DFT results

We ran hybrid DFT (HSE06) on Pb substituting for In in In2SnO5 (space group Cmcm) (1 in 8) and found that its substitution energy is 2.84 eV.

We ran hybrid DFT (HSE06) on the (11-20) surface plane of BaRuPtO6 (space group P312) (5.3 Å thick) and found that its ionization potential is 7.05 eV.

We ran DFT-PBEsol on RhZn2Ga (space group P2_1/m) and found that its density of states within about 0.2 eV of the Fermi level is 0.378 states/eV per atom.

When the (110) surface plane of CsAuC2 (space group P4/mmm) (10.0 Å thick) is calculated with PET-MAD-S 1.6 (machine-learned potential), the surface energy is 0.16 J/m2.

We ran DFT (LDA) on the (010) surface plane of Cd4HgS4Te (space group Cm) (4.2 Å thick) (remark: doubtful: it includes the strain energy of another functional's geometry) and found that its surface energy is 0.41 J/m2.

When La2NiCdSb4 (space group P-4m2) is calculated with DFT (r2SCAN), the lattice constant a is 4.373 Å and the lattice constant c is 10.95 Å.

We ran DFT-PBEsol on the (100) surface plane of Sr2GdO4 (space group Pbam) (15.3 Å thick) and found that its density of states within about 0.2 eV of the Fermi level is 0.575 states/eV per atom, its spin polarisation near the Fermi level is 99.96 % and its largest spin moment on one atom is 6.642 μB.

We ran DFT (LDA) on a neutral K vacancy in K2NaInP2 (space group C2/c) (24-atom cell) (remark: doubtful: the moment doesn't fit the electron count, so bands are partly filled on this k-mesh) and found that its calculated widest gap near the Fermi level is 1.057 eV and its calculated gap between filled and empty levels is 0.000 eV.

When SrZnO2 (space group Pna21) is calculated with hybrid DFT (HSE06), the electron effective mass is 0.37 m_e.

When a substitutional sulfur impurity at the oxygen site (4-fold site) in BaSiP2O8 (space group C2/m) (1-in-24 replacement) is calculated with hybrid DFT (HSE06), the calculated widest gap near the Fermi level is 6.571 eV and the calculated gap between filled and empty levels is 6.571 eV.

We ran DFT (r2SCAN) on a substitutional molybdenum impurity at the yttrium site in YB4 (space group P4/mbm) (1-in-8 replacement) and found that its substitution energy is 5.20 eV.

When a neutral Zn vacancy in Hg3ZnS2Se2 (space group Cmm2) (32-atom cell) is calculated with DFT (r2SCAN), the mean outward shift of the defect site's first shell of neighbours is -0.094 Å and the largest shift of a host atom is 0.171 Å.

When a substitutional chlorine impurity at the tellurium site (next to 3 Sn) in HfSnSe2Te2 (space group P3m1) (1-in-8 replacement) is calculated with r2SCAN+D3(BJ), the density of states within about 0.4 eV of the Fermi level is 0.206 states/eV per atom.

When NdNi2P2 (space group I4/mmm) is calculated with hybrid DFT (HSE06), the magnetic moment is 0.60 μB/atom.

We ran hybrid DFT (HSE06) on pyrochlore Pb2Ta2O7 (space group Fd-3m) and found that its calculated band gap is 2.54 eV.

We ran DFT-PBEsol on a substitutional bismuth impurity at the germanium site (next to 1 Ge and 4 Rh) in Y2IrRh3Ge4 (space group C222) (1-in-12 replacement) and found that its density of states within about 0.4 eV of the Fermi level is 0.469 states/eV per atom.

We ran SOGGA on Fe substituting for Pt in Tl2PtCl6 (space group Fm-3m) (1 in 4) and found that its net spin moment of the cell is 1.999 μB and its largest spin moment on one atom is 1.682 μB.

We ran hybrid DFT (HSE06) on BaMgO2 (space group P3121) and found that its elastic constant C44 is 45.80 GPa, its Poisson's ratio (Hill average) is 0.285, its longitudinal speed of sound in a polycrystal is 5.500 km/s, its transverse speed of sound in a polycrystal is 3.016 km/s and its elastic Debye temperature is 390.1 K.

When Ir3Rh3TiAl (space group Fmmm) is calculated with PET-OMAD-S (machine-learned potential), the transverse speed of sound in a polycrystal is 3.062 km/s and the elastic Debye temperature is 423.7 K.

We ran BEEF-vdW on a two-dimensional crystal of VSnSSe3 (space group Pm) (thickness of 2 layers) and found that its cleavage energy is 0.22 J/m2.

We ran PET-OMat-S (machine-learned potential) on NiAu2Zn3 (space group P4/mmm) and found that its shear modulus (Hill average) is 24.85 GPa, its Young's modulus (Hill average) is 69.73 GPa, its elastic constant C11 is 132.8 GPa, its elastic constant C12 is 114.0 GPa, its elastic constant C13 is 113.8 GPa and its elastic constant C33 is 129.3 GPa.

We ran hybrid DFT (HSE06) on MnIr2Al3 (space group P4/mmm) and found that its density of states within about 0.4 eV of the Fermi level is 0.244 states/eV per atom, its spin polarisation near the Fermi level is -53.07 % and its largest spin moment on one atom is 3.679 μB.

We ran MS1 on the (11-20) surface of KAuCl2 (space group P63/mmc) (7.4 Å film) and found that its electron affinity is 1.96 eV.

When LaCuAs (space group Cmcm) is calculated with BEEF-vdW, the density of states within about 0.4 eV of the Fermi level is 0.648 states/eV per atom.